When NbMoRu₂Co₂ (space group Cm, no. 8) (biaxially strained by -1.5% in the (001) plane) is calculated with SevenNet-l3i5 (machine-learned potential), the cell volume per atom is 13.6 A^3/atom.

We ran PET-OMat-S+D3(BJ) (machine-learned potential) on fcc argon and found that its cell volume per atom is 39.2 A^3/atom.